A neutral Mo_Ta center in Zr2Ta2MoC5 [C2/m, no. 12] (30-atom host supercell) was studied in DFT-HSE06, where its electronic DOS in a window of about ±0.4 eV centered on the Fermi energy equals 0.207 states/eV per atom.

Within DFT-r2SCAN, Sc6P2Te3S [P-1] is found to have a lattice parameter a of 3.892 Å, a unit-cell edge length b of 8.004 Å and a c-axis length of 8.899 Å.

Within DFT-HSE06, the (100) facet of Zn5SSe2Te2 [I-4m2, no. 119] (t_film = 8.2 Å) is found to have a nearest-neighbor distance averaged over all atoms of 2.445 Å, a height difference between the highest and lowest nuclei in the film of 6.949 Å and a minimum interatomic distance of 2.297 Å.

Within DFT-r2SCAN, Cu2Ge3O8 [C2/m, no. 12] (remark: not the ground state) is found to have a magnetization M of 0.15 μ_B/atom.

An In_Sn center in PtPd9Sn2 [P4/mmm, no. 123] (substituted fraction x = 1/4) was studied in DFT-r2SCAN, where its substitutional energy equals -0.06 eV.

Within HISS, the (001) facet of KInS [Cmcm, no. 63] (t_film = 6.0 Å) (remark: doubtful: it includes the strain energy of another functional's geometry) is found to have a surface energy of 0.21 J m⁻².

Within DFT-PBEsol, NbIr2 [I41/amd] is found to have an electronic DOS in a window of about ±0.4 eV centered on the Fermi energy of 0.610 states/eV per atom.

Within HISS, the (110) facet of In2AlAs3 [C2221, no. 20] (t_film = 16.9 Å) is found to have a theoretical Eg^dir of 1.639 eV.